First-principles data

| Formula | Space group | Case | Theory | Remark | Surface energy γ [J m-2] | experiment |
|---|---|---|---|---|---|---|
| (11-20)-oriented InAlPSb surface | P3m1 | 8.6 Å film | GGA-PBE | - | 0.44 | - |
| (001)-oriented NaCl-type scandium monocarbide surface | - | 13.9 Å film | PET-OMAD-S (machine-learned potential) | - | 1.38 | - |
| (10-10)-oriented TiCrP surface | P-62m | 5.5 Å film | GGA-PBE | doubtful | 2.49 | - |
| MnCoS2 | P-3m1 | (10-10) surface, 11.3 Å film | GGA-PBEsol | - | 0.67 | - |
| (001)-oriented Mg$_{2}$ZnO$_{3}$ surface | I4/mmm | 19.0 Å film | r²SCAN | doubtful: it includes the strain energy of another functional's geometry | 1.08 | - |
| (110)-oriented MgAgAs-type ScAuSn surface | - | 4.5 Å film | GGA-PBEsol | - | 1.31 | - |
| CaSO4 | F-43m | (110) surface, 12.0 Å film | SevenNet-l3i5 (machine-learned potential) | - | 0.20 | - |
| (110)-oriented ordered SnS$_{1.5}$Se$_{0.5}$ surface | Imm2 | 15.7 Å film | LAK | doubtful: it includes the strain energy of another functional's geometry | 0.32 | - |
| monoclinic ZrO2 | P21/c | (010) surface, 10.5 Å film | GGA-PBE | - | 2.20 | ZrO2 (monoclinic, P21/c): mean surface energy 1.9 J/m² (surface enthalpy, derived from experimental data) |
| GaAlN2 | P3m1 | (11-20) surface, 9.5 Å film | r²SCAN | doubtful: it includes the strain energy of another functional's geometry | 2.22 | - |
| GaAl4P3As2 | R3m | (11-20) surface, 3.9 Å film | PET-OMAD-S (machine-learned potential) | - | 0.74 | - |
| (010)-oriented ordered TaAs$_{1.5}$P$_{0.5}$ surface | Cm | 5.0 Å film | MACE-MPA-0+D3(BJ) (machine-learned potential) | - | 2.10 | - |
| (11-20)-oriented WSiC$_{2}$ surface | R3m | 7.7 Å film | PET-OMAD-S (machine-learned potential) | - | 2.27 | - |
| (110)-oriented zinc-blende beryllium telluride surface | - | 11.9 Å film | SevenNet-l3i5 (machine-learned potential) | - | 0.36 | - |
| Ti2NbN3 | Immm | (010) surface, 6.5 Å film | GGA-PBE | - | 1.25 | - |
| (100)-oriented Sr$_{2}$HfTiO$_{6}$ surface | I4/m | 11.1 Å film | MACE-MPA-0 (machine-learned potential) | - | 1.02 | - |
| TiSi | Cmmm | (010) surface, 16.4 Å film | GGA-PBE | doubtful: it includes the strain energy of another functional's geometry | 1.13 | - |
| (0001)-oriented α-quartz silicon dioxide surface | P3$_{2}$21 | 11.0 Å film | CHGNet 0.3.0 (machine-learned potential) | - | 2.15 | SiO2 (quartz, P3121): mean surface energy 0.78 J/m² (powder) |
| merenskyite (palladium ditelluride) | - | (10-10) facet, 3.5 Å film | optB88-vdW | doubtful: it includes the strain energy of another functional's geometry | 0.41 | - |
| lutetium nickel borocarbide (LuNi$_{2}$B$_{2}$C) | I4/mmm | (100) facet, 6.9 Å film | PET-MAD-S 1.6 (machine-learned potential) | - | 2.41 | - |
| (111)-oriented face-centered cubic ruthenium metal surface | - | 13.2 Å film | PET-MAD-S 1.6 (machine-learned potential) | - | 2.32 | - |
| (11-20)-oriented MgHgSeTe surface | R3m | 6.7 Å film | GGA-PBEsol | - | 0.30 | - |
| (11-20)-oriented wurtzite indium(III) antimonide surface | - | 4.6 Å film | GGA-PBEsol | - | 0.36 | - |
| Li3AgPCl | R3m | (11-20) surface, 7.1 Å film | WC | doubtful: it includes the strain energy of another functional's geometry | 0.33 | - |